Calculated properties

## W₂B(101) covered by Ag(001)
r2SCAN+rVV10 results
work of separation: 2.98 J m-2
min(W_sep, 2γ_metal): 2.59 J m-2
wetting angle: 0 °
interface spacing: 2.08 Å

## Tl(0001) on Ti-ended Ti3SiC2(0001) (312 MAX structure)
r2SCAN+rVV10 results
work of separation: 2.38 J m-2
min(W_sep, 2γ_metal): 0.94 J m-2
wetting angle: 0 °
interface spacing: 2.48 Å

## CdSiAs₂(110) on AlGaAs₂(100) [zincblende (110)]
r2SCAN+rVV10 results
work of separation: 1.66 J m-2
distance between the closest film and substrate atoms: 2.40 Å
interface dipole: -0.05 eV

## rhombohedral MoS₂(0001) on La₂Pd₂O₅(110)
r2SCAN+rVV10 results
work of separation: 0.66 J m-2
shortest nearest-neighbor distance across the interface: 2.77 Å
interface dipole: 1.15 eV

## Sn-terminated CaSnO₃(010) covered by Ir(001)
r2SCAN+rVV10 results
remark: this method failed a lab check: a work of adhesion's change between two substrates
work of separation: 2.29 J m-2
min(W_sep, 2γ_metal): 2.29 J m-2
wetting angle: 111 °

## MgAg(100) on LaYO₃(100)
r2SCAN+rVV10 results
remark: this method failed a lab check: work of separation
work of separation: 1.34 J m-2

## P213 RhSi(110) on Pnma LaYO3(100)
r2SCAN+rVV10 results
remark: this method failed a lab check: work of separation
work of separation: 1.61 J m-2

## Ga-terminated Ti₂GaC(0001) covered by Cu(111)
r2SCAN+rVV10 results
work of separation: 3.13 J m-2
min(W_sep, 2γ_metal): 3.13 J m-2
wetting angle: 47 °
interface spacing: 2.05 Å

## ZnO(11-20) on Ba₃As₂O₈(0001)
r2SCAN+rVV10 results
work of separation: 0.77 J m-2
shortest nearest-neighbor distance across the interface: 2.08 Å
interface dipole: 2.46 eV

## SrMoO₄(101) on HfS₃(001)
r2SCAN+rVV10 results
work of separation: 0.31 J m-2
shortest nearest-neighbor distance across the interface: 3.01 Å
interface dipole: -0.11 eV

## Mo₂GaC(10-12) on CrB(010)
r2SCAN+rVV10 results
work of separation: 4.69 J m-2
shortest nearest-neighbor distance across the interface: 1.89 Å
Φ(Mo₂GaC) − Φ(CrB): -0.13 eV

## Fm-3m NbN(100) on Pa-3 PdAs2(100)
r2SCAN+rVV10 results
work of separation: 1.74 J m-2
shortest nearest-neighbor distance across the interface: 2.67 Å
Φ(NbN) − Φ(PdAs₂): -1.94 eV

## CuTe(001) on Mo₂N(100)
r2SCAN+rVV10 results
work of separation: 1.37 J m-2
shortest nearest-neighbor distance across the interface: 2.69 Å
Φ(CuTe) − Φ(Mo₂N): 0.67 eV

## NiMnSb(111) on LaSeF(0001)
r2SCAN+rVV10 results
remark: this method failed a lab check: work of separation
work of separation: 1.29 J m-2

## R-3m MgB9N(0001) on Fd-3m MgAl2O4(111)
r2SCAN+rVV10 results
work of separation: 3.02 J m-2
shortest nearest-neighbor distance across the interface: 1.62 Å
interface dipole: 3.76 eV

## Zr₂Ni(101) on AlN(10-10)
r2SCAN+rVV10 results
remark: this method failed a lab check: work of separation
work of separation: 2.99 J m-2

## P3121 Te(10-10) on I-42d CdSnAs2(110)
r2SCAN+rVV10 results
work of separation: 0.53 J m-2
shortest nearest-neighbor distance across the interface: 2.56 Å
interface dipole: -0.32 eV

## Sn-terminated Ti₂SnC(0001) covered by TiN(001)
r2SCAN+rVV10 results
work of separation: 1.48 J m-2
min(W_sep, 2γ_metal): 1.48 J m-2
wetting angle: 100 °
interface spacing: 2.90 Å

## YH₂(111) on Hf₃Te₂(001)
r2SCAN+rVV10 results
work of separation: 0.64 J m-2
shortest nearest-neighbor distance across the interface: 2.76 Å
Φ(YH₂) − Φ(Hf₃Te₂): -1.17 eV

## Rh(111) on DyH₂(111)
r2SCAN+rVV10 results
work of separation: 3.36 J m-2
shortest nearest-neighbor distance across the interface: 1.69 Å
Φ(Rh) − Φ(DyH₂): 2.26 eV

## PtCoO₂(01-12) on NbFeSb(110)
r2SCAN+rVV10 results
remark: this method failed a lab check: work of separation
work of separation: 3.00 J m-2

## La₂O₂Se(01-11) on SrTiO₃(100)
r2SCAN+rVV10 results
work of separation: 1.37 J m-2
shortest nearest-neighbor distance across the interface: 1.97 Å
interface dipole: -0.58 eV

## R-3 CaSnO3(0001) on R-3m GeSb2Te4(0001)
r2SCAN+rVV10 results
work of separation: 0.34 J m-2
shortest nearest-neighbor distance across the interface: 3.36 Å
interface dipole: -0.64 eV

## VN(100) on hexagonal La(0001)
r2SCAN+rVV10 results
work of separation: 2.25 J m-2
shortest nearest-neighbor distance across the interface: 2.48 Å
Φ(VN) − Φ(La): 0.38 eV

## CaO(001) covered by Ru(0001)
r2SCAN+rVV10 results
remark: this method failed a lab check: a work of adhesion's change between two substrates
work of separation: 1.05 J m-2
min(W_sep, 2γ_metal): 1.05 J m-2
wetting angle: 132 °

## Pt₃Te₄(0001) on VNi₃(101)
r2SCAN+rVV10 results
work of separation: 2.47 J m-2
shortest nearest-neighbor distance across the interface: 2.33 Å
Φ(Pt₃Te₄) − Φ(VNi₃): 0.00 eV

## P-3m1 Sc2C(01-11) on P-31m Li2ZrF6(10-10)
r2SCAN+rVV10 results
remark: this method failed a lab check: work of separation
work of separation: 0.69 J m-2

## HoMg(100) on BaWO₄(001)
r2SCAN+rVV10 results
remark: this method failed a lab check: work of separation
work of separation: 1.60 J m-2

## GeSb₂Te₄(0001) on CaF₂(111)
r2SCAN+rVV10 results
work of separation: 0.21 J m-2
shortest nearest-neighbor distance across the interface: 3.22 Å
interface dipole: 0.18 eV

## Zn₂SnO₄(001) [spinel (100)] on CuInSe₂(101)
r2SCAN+rVV10 results
work of separation: 0.75 J m-2
shortest nearest-neighbor distance across the interface: 1.95 Å
interface dipole: -0.37 eV

## Imm2 Cu2GeTe3(010) on Amm2 BaTiO3(100)
r2SCAN+rVV10 results
remark: this method failed a lab check: work of separation
work of separation: 0.43 J m-2

## monoclinic HfZrO₄(001) [ferroelectric hafnia (100)] on Bi₁₂SiO₂₀(100)
r2SCAN+rVV10 results
work of separation: 1.47 J m-2
shortest nearest-neighbor distance across the interface: 2.06 Å